{"formula": "AsPSiZn", "sg": "I212121, No. 24", "case": "temperature: 300, mass of: Si, mass: 72.6", "xc": "Boltzmann equation in r2SCAN, with Si's mass set to 72.6", "r2SCAN Boltzmann-transport lattice thermal conductivity κ_lat at 300 K, averaged over x, y and z, with the mass of one element artificially changed [W/mK]": 22.81, "lattice thermal conductivity along the most conductive direction at 300 K (BTE, r2SCAN, atomic mass of one element changed) [W/mK]": 23.04, "r2SCAN BTE phonon thermal conductivity κph in the direction of poorest heat conduction at 300 K, with one element assigned a different mass [W/mK]": 22.61, "κL,max/κL,min at 300 K (r²SCAN, BTE, mass of one element modified)": 1.02, "direction-averaged κL at 300 K without isotope scattering (r2SCAN phonon BTE, modified atomic mass for one element) [W/mK]": 23.53, "average phonon linewidth-to-frequency ratio at 300 K from the r2SCAN Boltzmann transport equation with the mass of one element modified [%]": 0.77}
{"formula": "MgBeSe2", "sg": "I-42d", "case": "temperature: 300, mass of: Be, mass: 200.6", "xc": "Boltzmann equation in r2SCAN+rVV10, with Be's mass set to 200.6", "r2SCAN Boltzmann-transport lattice thermal conductivity κ_lat at 300 K, averaged over x, y and z, with the mass of one element artificially changed [W/mK]": 7.62, "lattice thermal conductivity along the most conductive direction at 300 K (BTE, r2SCAN, atomic mass of one element changed) [W/mK]": 7.76, "r2SCAN BTE phonon thermal conductivity κph in the direction of poorest heat conduction at 300 K, with one element assigned a different mass [W/mK]": 7.55, "κL,max/κL,min at 300 K (r²SCAN, BTE, mass of one element modified)": 1.03, "direction-averaged κL at 300 K without isotope scattering (r2SCAN phonon BTE, modified atomic mass for one element) [W/mK]": 7.76, "average phonon linewidth-to-frequency ratio at 300 K from the r2SCAN Boltzmann transport equation with the mass of one element modified [%]": 0.83}
{"formula": "Lu2O5Zr", "sg": "Cmcm, No. 63", "case": "temperature: 300, mass of: Zr, mass: 175.0", "xc": "Boltzmann equation in r2SCAN, with Zr's mass set to 175", "r2SCAN Boltzmann-transport lattice thermal conductivity κ_lat at 300 K, averaged over x, y and z, with the mass of one element artificially changed [W/mK]": 11.49, "lattice thermal conductivity along the most conductive direction at 300 K (BTE, r2SCAN, atomic mass of one element changed) [W/mK]": 13.87, "r2SCAN BTE phonon thermal conductivity κph in the direction of poorest heat conduction at 300 K, with one element assigned a different mass [W/mK]": 8.38, "κL,max/κL,min at 300 K (r²SCAN, BTE, mass of one element modified)": 1.65, "direction-averaged κL at 300 K without isotope scattering (r2SCAN phonon BTE, modified atomic mass for one element) [W/mK]": 11.55, "average phonon linewidth-to-frequency ratio at 300 K from the r2SCAN Boltzmann transport equation with the mass of one element modified [%]": 1.64}
{"formula": "chalcopyrite BeSiAs2", "sg": "I-42d", "case": "temperature: 300, mass of: Si, mass: 72.6", "xc": "Boltzmann equation in r2SCAN, with Si's mass set to 72.6", "r2SCAN Boltzmann-transport lattice thermal conductivity κ_lat at 300 K, averaged over x, y and z, with the mass of one element artificially changed [W/mK]": 58.54, "lattice thermal conductivity along the most conductive direction at 300 K (BTE, r2SCAN, atomic mass of one element changed) [W/mK]": 59.03, "r2SCAN BTE phonon thermal conductivity κph in the direction of poorest heat conduction at 300 K, with one element assigned a different mass [W/mK]": 57.56, "κL,max/κL,min at 300 K (r²SCAN, BTE, mass of one element modified)": 1.03, "direction-averaged κL at 300 K without isotope scattering (r2SCAN phonon BTE, modified atomic mass for one element) [W/mK]": 59.77, "average phonon linewidth-to-frequency ratio at 300 K from the r2SCAN Boltzmann transport equation with the mass of one element modified [%]": 0.25}
{"formula": "GaH5Sr", "sg": "Pnma, No. 62", "case": "temperature: 300, mass of: H, mass: 16.0", "xc": "Boltzmann equation in r2SCAN, with H's mass set to 16", "r2SCAN Boltzmann-transport lattice thermal conductivity κ_lat at 300 K, averaged over x, y and z, with the mass of one element artificially changed [W/mK]": 0.79, "lattice thermal conductivity along the most conductive direction at 300 K (BTE, r2SCAN, atomic mass of one element changed) [W/mK]": 0.96, "r2SCAN BTE phonon thermal conductivity κph in the direction of poorest heat conduction at 300 K, with one element assigned a different mass [W/mK]": 0.70, "κL,max/κL,min at 300 K (r²SCAN, BTE, mass of one element modified)": 1.38, "direction-averaged κL at 300 K without isotope scattering (r2SCAN phonon BTE, modified atomic mass for one element) [W/mK]": 0.79, "average phonon linewidth-to-frequency ratio at 300 K from the r2SCAN Boltzmann transport equation with the mass of one element modified [%]": 6.60}
{"formula": "CdHg2S4Zn", "sg": "I-42m, No. 121", "case": "temperature: 300, mass of: Hg, mass: 112.4", "xc": "Boltzmann equation in r2SCAN+rVV10, with Hg's mass set to 112.4", "r2SCAN Boltzmann-transport lattice thermal conductivity κ_lat at 300 K, averaged over x, y and z, with the mass of one element artificially changed [W/mK]": 1.12, "lattice thermal conductivity along the most conductive direction at 300 K (BTE, r2SCAN, atomic mass of one element changed) [W/mK]": 1.26, "r2SCAN BTE phonon thermal conductivity κph in the direction of poorest heat conduction at 300 K, with one element assigned a different mass [W/mK]": 0.86, "κL,max/κL,min at 300 K (r²SCAN, BTE, mass of one element modified)": 1.47, "direction-averaged κL at 300 K without isotope scattering (r2SCAN phonon BTE, modified atomic mass for one element) [W/mK]": 1.13, "average phonon linewidth-to-frequency ratio at 300 K from the r2SCAN Boltzmann transport equation with the mass of one element modified [%]": 3.95}
{"formula": "AlGd3O", "sg": "Pm-3m, No. 221", "case": "temperature: 300, mass of: O, mass: 100.0", "xc": "Boltzmann equation in r2SCAN, with O's mass set to 100", "remark": "without scattering by electrons or spins; metallic, and in good metals electrons carry most of the heat; the lattice part leaves out scattering by electrons, so may be too high", "r2SCAN Boltzmann-transport lattice thermal conductivity κ_lat at 300 K, averaged over x, y and z, with the mass of one element artificially changed [W/mK]": 6.09, "lattice thermal conductivity along the most conductive direction at 300 K (BTE, r2SCAN, atomic mass of one element changed) [W/mK]": 6.09, "r2SCAN BTE phonon thermal conductivity κph in the direction of poorest heat conduction at 300 K, with one element assigned a different mass [W/mK]": 6.09, "κL,max/κL,min at 300 K (r²SCAN, BTE, mass of one element modified)": 1.00, "direction-averaged κL at 300 K without isotope scattering (r2SCAN phonon BTE, modified atomic mass for one element) [W/mK]": 6.18, "κL along a at 300 K (BTE, r2SCAN, one element's mass modified) [W/mK]": 6.09}
{"formula": "CdI2-type HfS2", "case": "temperature: 300, mass of: S, mass: 154.5", "xc": "Boltzmann equation in r2SCAN+rVV10, with S's mass set to 154.5", "r2SCAN Boltzmann-transport lattice thermal conductivity κ_lat at 300 K, averaged over x, y and z, with the mass of one element artificially changed [W/mK]": 9.41, "lattice thermal conductivity along the most conductive direction at 300 K (BTE, r2SCAN, atomic mass of one element changed) [W/mK]": 13.09, "r2SCAN BTE phonon thermal conductivity κph in the direction of poorest heat conduction at 300 K, with one element assigned a different mass [W/mK]": 2.06, "κL,max/κL,min at 300 K (r²SCAN, BTE, mass of one element modified)": 6.36, "direction-averaged κL at 300 K without isotope scattering (r2SCAN phonon BTE, modified atomic mass for one element) [W/mK]": 9.47, "average phonon linewidth-to-frequency ratio at 300 K from the r2SCAN Boltzmann transport equation with the mass of one element modified [%]": 1.20}
{"formula": "AlGaSb2", "sg": "R3m, No. 160", "case": "temperature: 300, mass of: Al, mass: 69.7", "xc": "Boltzmann equation in r2SCAN+rVV10, with Al's mass set to 69.7", "r2SCAN Boltzmann-transport lattice thermal conductivity κ_lat at 300 K, averaged over x, y and z, with the mass of one element artificially changed [W/mK]": 39.32, "lattice thermal conductivity along the most conductive direction at 300 K (BTE, r2SCAN, atomic mass of one element changed) [W/mK]": 40.56, "r2SCAN BTE phonon thermal conductivity κph in the direction of poorest heat conduction at 300 K, with one element assigned a different mass [W/mK]": 36.82, "κL,max/κL,min at 300 K (r²SCAN, BTE, mass of one element modified)": 1.10, "direction-averaged κL at 300 K without isotope scattering (r2SCAN phonon BTE, modified atomic mass for one element) [W/mK]": 40.02, "average phonon linewidth-to-frequency ratio at 300 K from the r2SCAN Boltzmann transport equation with the mass of one element modified [%]": 0.47}
{"formula": "As3Mg2PSn2", "sg": "C2, No. 5", "case": "temperature: 300, mass of: Mg, mass: 118.7", "xc": "Boltzmann equation in r2SCAN, with Mg's mass set to 118.7", "r2SCAN Boltzmann-transport lattice thermal conductivity κ_lat at 300 K, averaged over x, y and z, with the mass of one element artificially changed [W/mK]": 12.93, "lattice thermal conductivity along the most conductive direction at 300 K (BTE, r2SCAN, atomic mass of one element changed) [W/mK]": 14.42, "r2SCAN BTE phonon thermal conductivity κph in the direction of poorest heat conduction at 300 K, with one element assigned a different mass [W/mK]": 12.04, "κL,max/κL,min at 300 K (r²SCAN, BTE, mass of one element modified)": 1.20, "direction-averaged κL at 300 K without isotope scattering (r2SCAN phonon BTE, modified atomic mass for one element) [W/mK]": 13.44, "average phonon linewidth-to-frequency ratio at 300 K from the r2SCAN Boltzmann transport equation with the mass of one element modified [%]": 0.89}
{"formula": "Cu2HgSiS4", "sg": "Pmn21", "case": "temperature: 300, mass of: Hg, mass: 63.5", "xc": "Boltzmann equation in r2SCAN, with Hg's mass set to 63.5", "r2SCAN Boltzmann-transport lattice thermal conductivity κ_lat at 300 K, averaged over x, y and z, with the mass of one element artificially changed [W/mK]": 2.35, "lattice thermal conductivity along the most conductive direction at 300 K (BTE, r2SCAN, atomic mass of one element changed) [W/mK]": 2.63, "r2SCAN BTE phonon thermal conductivity κph in the direction of poorest heat conduction at 300 K, with one element assigned a different mass [W/mK]": 1.95, "κL,max/κL,min at 300 K (r²SCAN, BTE, mass of one element modified)": 1.35, "direction-averaged κL at 300 K without isotope scattering (r2SCAN phonon BTE, modified atomic mass for one element) [W/mK]": 2.36, "average phonon linewidth-to-frequency ratio at 300 K from the r2SCAN Boltzmann transport equation with the mass of one element modified [%]": 3.93}
{"formula": "O4VY", "sg": "I41/amd, No. 141", "case": "temperature: 300, mass of: Y, mass: 45.0", "xc": "Boltzmann equation in r2SCAN, with Y's mass set to 45", "r2SCAN Boltzmann-transport lattice thermal conductivity κ_lat at 300 K, averaged over x, y and z, with the mass of one element artificially changed [W/mK]": 11.48, "lattice thermal conductivity along the most conductive direction at 300 K (BTE, r2SCAN, atomic mass of one element changed) [W/mK]": 14.65, "r2SCAN BTE phonon thermal conductivity κph in the direction of poorest heat conduction at 300 K, with one element assigned a different mass [W/mK]": 9.90, "κL,max/κL,min at 300 K (r²SCAN, BTE, mass of one element modified)": 1.48, "direction-averaged κL at 300 K without isotope scattering (r2SCAN phonon BTE, modified atomic mass for one element) [W/mK]": 11.50, "average phonon linewidth-to-frequency ratio at 300 K from the r2SCAN Boltzmann transport equation with the mass of one element modified [%]": 1.62}
{"formula": "SbSr", "sg": "P-62m, No. 189", "case": "temperature: 300, mass of: Sb, mass: 67.7", "xc": "Boltzmann equation in r2SCAN, with Sb's mass set to 67.7", "remark": "without scattering by electrons", "r2SCAN Boltzmann-transport lattice thermal conductivity κ_lat at 300 K, averaged over x, y and z, with the mass of one element artificially changed [W/mK]": 3.33, "lattice thermal conductivity along the most conductive direction at 300 K (BTE, r2SCAN, atomic mass of one element changed) [W/mK]": 3.72, "r2SCAN BTE phonon thermal conductivity κph in the direction of poorest heat conduction at 300 K, with one element assigned a different mass [W/mK]": 3.14, "κL,max/κL,min at 300 K (r²SCAN, BTE, mass of one element modified)": 1.19, "direction-averaged κL at 300 K without isotope scattering (r2SCAN phonon BTE, modified atomic mass for one element) [W/mK]": 3.34, "κL along a at 300 K (BTE, r2SCAN, one element's mass modified) [W/mK]": 3.14}
{"formula": "Bi2ClLaO4", "sg": "P4/mmm, No. 123", "case": "temperature: 300, mass of: Cl, mass: 126.9", "xc": "Boltzmann equation in r2SCAN+rVV10, with Cl's mass set to 126.9", "r2SCAN Boltzmann-transport lattice thermal conductivity κ_lat at 300 K, averaged over x, y and z, with the mass of one element artificially changed [W/mK]": 5.48, "lattice thermal conductivity along the most conductive direction at 300 K (BTE, r2SCAN, atomic mass of one element changed) [W/mK]": 7.38, "r2SCAN BTE phonon thermal conductivity κph in the direction of poorest heat conduction at 300 K, with one element assigned a different mass [W/mK]": 1.66, "κL,max/κL,min at 300 K (r²SCAN, BTE, mass of one element modified)": 4.45, "direction-averaged κL at 300 K without isotope scattering (r2SCAN phonon BTE, modified atomic mass for one element) [W/mK]": 5.50, "average phonon linewidth-to-frequency ratio at 300 K from the r2SCAN Boltzmann transport equation with the mass of one element modified [%]": 3.01}
{"formula": "delafossite CuInO2", "case": "temperature: 300, mass of: In, mass: 45.0", "xc": "Boltzmann equation in r2SCAN, with In's mass set to 45", "r2SCAN Boltzmann-transport lattice thermal conductivity κ_lat at 300 K, averaged over x, y and z, with the mass of one element artificially changed [W/mK]": 32.08, "lattice thermal conductivity along the most conductive direction at 300 K (BTE, r2SCAN, atomic mass of one element changed) [W/mK]": 44.96, "r2SCAN BTE phonon thermal conductivity κph in the direction of poorest heat conduction at 300 K, with one element assigned a different mass [W/mK]": 25.64, "κL,max/κL,min at 300 K (r²SCAN, BTE, mass of one element modified)": 1.75, "direction-averaged κL at 300 K without isotope scattering (r2SCAN phonon BTE, modified atomic mass for one element) [W/mK]": 33.10, "average phonon linewidth-to-frequency ratio at 300 K from the r2SCAN Boltzmann transport equation with the mass of one element modified [%]": 1.01}
{"formula": "AgNa2Sb", "sg": "Cmcm, No. 63", "case": "temperature: 300, mass of: Ag, mass: 197.0", "xc": "Boltzmann equation in r2SCAN, with Ag's mass set to 197", "r2SCAN Boltzmann-transport lattice thermal conductivity κ_lat at 300 K, averaged over x, y and z, with the mass of one element artificially changed [W/mK]": 1.10, "lattice thermal conductivity along the most conductive direction at 300 K (BTE, r2SCAN, atomic mass of one element changed) [W/mK]": 1.38, "r2SCAN BTE phonon thermal conductivity κph in the direction of poorest heat conduction at 300 K, with one element assigned a different mass [W/mK]": 0.92, "κL,max/κL,min at 300 K (r²SCAN, BTE, mass of one element modified)": 1.50, "direction-averaged κL at 300 K without isotope scattering (r2SCAN phonon BTE, modified atomic mass for one element) [W/mK]": 1.10, "average phonon linewidth-to-frequency ratio at 300 K from the r2SCAN Boltzmann transport equation with the mass of one element modified [%]": 4.24}
{"formula": "ZnSb2O6", "sg": "P42/mnm", "case": "temperature: 300, mass of: Zn, mass: 121.8", "xc": "Boltzmann equation in r2SCAN, with Zn's mass set to 121.8", "r2SCAN Boltzmann-transport lattice thermal conductivity κ_lat at 300 K, averaged over x, y and z, with the mass of one element artificially changed [W/mK]": 14.73, "lattice thermal conductivity along the most conductive direction at 300 K (BTE, r2SCAN, atomic mass of one element changed) [W/mK]": 15.34, "r2SCAN BTE phonon thermal conductivity κph in the direction of poorest heat conduction at 300 K, with one element assigned a different mass [W/mK]": 14.42, "κL,max/κL,min at 300 K (r²SCAN, BTE, mass of one element modified)": 1.06, "direction-averaged κL at 300 K without isotope scattering (r2SCAN phonon BTE, modified atomic mass for one element) [W/mK]": 15.32, "average phonon linewidth-to-frequency ratio at 300 K from the r2SCAN Boltzmann transport equation with the mass of one element modified [%]": 0.93}
{"formula": "FO7RuTa2", "sg": "Cmmm, No. 65", "case": "temperature: 300, mass of: O, mass: 1.0", "xc": "Boltzmann equation in r2SCAN, with O's mass set to 1", "remark": "without scattering by spins", "r2SCAN Boltzmann-transport lattice thermal conductivity κ_lat at 300 K, averaged over x, y and z, with the mass of one element artificially changed [W/mK]": 45.30, "lattice thermal conductivity along the most conductive direction at 300 K (BTE, r2SCAN, atomic mass of one element changed) [W/mK]": 64.70, "r2SCAN BTE phonon thermal conductivity κph in the direction of poorest heat conduction at 300 K, with one element assigned a different mass [W/mK]": 33.25, "κL,max/κL,min at 300 K (r²SCAN, BTE, mass of one element modified)": 1.95, "direction-averaged κL at 300 K without isotope scattering (r2SCAN phonon BTE, modified atomic mass for one element) [W/mK]": 47.26, "κL along a at 300 K (BTE, r2SCAN, one element's mass modified) [W/mK]": 33.25}
{"formula": "Be2CuGaS4", "sg": "I-42m, No. 121", "case": "temperature: 300, mass of: S, mass: 33.0", "xc": "Boltzmann equation in r2SCAN, with S's mass set to 33", "r2SCAN Boltzmann-transport lattice thermal conductivity κ_lat at 300 K, averaged over x, y and z, with the mass of one element artificially changed [W/mK]": 20.16, "lattice thermal conductivity along the most conductive direction at 300 K (BTE, r2SCAN, atomic mass of one element changed) [W/mK]": 21.35, "r2SCAN BTE phonon thermal conductivity κph in the direction of poorest heat conduction at 300 K, with one element assigned a different mass [W/mK]": 17.79, "κL,max/κL,min at 300 K (r²SCAN, BTE, mass of one element modified)": 1.20, "direction-averaged κL at 300 K without isotope scattering (r2SCAN phonon BTE, modified atomic mass for one element) [W/mK]": 20.61, "average phonon linewidth-to-frequency ratio at 300 K from the r2SCAN Boltzmann transport equation with the mass of one element modified [%]": 0.80}
{"formula": "Hg2Se4Si", "sg": "I-42m, No. 121", "case": "temperature: 300, mass of: Hg, mass: 65.4", "xc": "Boltzmann equation in r2SCAN, with Hg's mass set to 65.4", "r2SCAN Boltzmann-transport lattice thermal conductivity κ_lat at 300 K, averaged over x, y and z, with the mass of one element artificially changed [W/mK]": 1.06, "lattice thermal conductivity along the most conductive direction at 300 K (BTE, r2SCAN, atomic mass of one element changed) [W/mK]": 1.24, "r2SCAN BTE phonon thermal conductivity κph in the direction of poorest heat conduction at 300 K, with one element assigned a different mass [W/mK]": 0.97, "κL,max/κL,min at 300 K (r²SCAN, BTE, mass of one element modified)": 1.28, "direction-averaged κL at 300 K without isotope scattering (r2SCAN phonon BTE, modified atomic mass for one element) [W/mK]": 1.07, "average phonon linewidth-to-frequency ratio at 300 K from the r2SCAN Boltzmann transport equation with the mass of one element modified [%]": 5.70}
{"formula": "monticellite (CaMgSiO4)", "sg": "Pnma", "case": "temperature: 300, mass of: Si, mass: 72.6", "xc": "Boltzmann equation in r2SCAN, with Si's mass set to 72.6", "r2SCAN Boltzmann-transport lattice thermal conductivity κ_lat at 300 K, averaged over x, y and z, with the mass of one element artificially changed [W/mK]": 6.26, "lattice thermal conductivity along the most conductive direction at 300 K (BTE, r2SCAN, atomic mass of one element changed) [W/mK]": 7.05, "r2SCAN BTE phonon thermal conductivity κph in the direction of poorest heat conduction at 300 K, with one element assigned a different mass [W/mK]": 4.82, "κL,max/κL,min at 300 K (r²SCAN, BTE, mass of one element modified)": 1.46, "direction-averaged κL at 300 K without isotope scattering (r2SCAN phonon BTE, modified atomic mass for one element) [W/mK]": 6.32, "average phonon linewidth-to-frequency ratio at 300 K from the r2SCAN Boltzmann transport equation with the mass of one element modified [%]": 1.75}
{"formula": "AsGePZn", "sg": "I212121, No. 24", "case": "temperature: 300, mass of: As, mass: 31.0", "xc": "Boltzmann equation in r2SCAN, with As's mass set to 31", "r2SCAN Boltzmann-transport lattice thermal conductivity κ_lat at 300 K, averaged over x, y and z, with the mass of one element artificially changed [W/mK]": 33.88, "lattice thermal conductivity along the most conductive direction at 300 K (BTE, r2SCAN, atomic mass of one element changed) [W/mK]": 35.08, "r2SCAN BTE phonon thermal conductivity κph in the direction of poorest heat conduction at 300 K, with one element assigned a different mass [W/mK]": 32.18, "κL,max/κL,min at 300 K (r²SCAN, BTE, mass of one element modified)": 1.09, "direction-averaged κL at 300 K without isotope scattering (r2SCAN phonon BTE, modified atomic mass for one element) [W/mK]": 36.83, "average phonon linewidth-to-frequency ratio at 300 K from the r2SCAN Boltzmann transport equation with the mass of one element modified [%]": 0.69}
{"formula": "B4MoY", "sg": "Pbam, No. 55", "case": "temperature: 300, mass of: B, mass: 1.0", "xc": "Boltzmann equation in r2SCAN, with B's mass set to 1", "r2SCAN Boltzmann-transport lattice thermal conductivity κ_lat at 300 K, averaged over x, y and z, with the mass of one element artificially changed [W/mK]": 140.17, "lattice thermal conductivity along the most conductive direction at 300 K (BTE, r2SCAN, atomic mass of one element changed) [W/mK]": 152.87, "r2SCAN BTE phonon thermal conductivity κph in the direction of poorest heat conduction at 300 K, with one element assigned a different mass [W/mK]": 124.01, "κL,max/κL,min at 300 K (r²SCAN, BTE, mass of one element modified)": 1.23, "direction-averaged κL at 300 K without isotope scattering (r2SCAN phonon BTE, modified atomic mass for one element) [W/mK]": 216.43, "average phonon linewidth-to-frequency ratio at 300 K from the r2SCAN Boltzmann transport equation with the mass of one element modified [%]": 0.05}
{"formula": "Ru2Si3", "sg": "Pbcn", "case": "temperature: 300, mass of: Si, mass: 72.6", "xc": "Boltzmann equation in r2SCAN, with Si's mass set to 72.6", "r2SCAN Boltzmann-transport lattice thermal conductivity κ_lat at 300 K, averaged over x, y and z, with the mass of one element artificially changed [W/mK]": 1.87, "lattice thermal conductivity along the most conductive direction at 300 K (BTE, r2SCAN, atomic mass of one element changed) [W/mK]": 2.26, "r2SCAN BTE phonon thermal conductivity κph in the direction of poorest heat conduction at 300 K, with one element assigned a different mass [W/mK]": 1.53, "κL,max/κL,min at 300 K (r²SCAN, BTE, mass of one element modified)": 1.48, "direction-averaged κL at 300 K without isotope scattering (r2SCAN phonon BTE, modified atomic mass for one element) [W/mK]": 1.91, "average phonon linewidth-to-frequency ratio at 300 K from the r2SCAN Boltzmann transport equation with the mass of one element modified [%]": 2.30}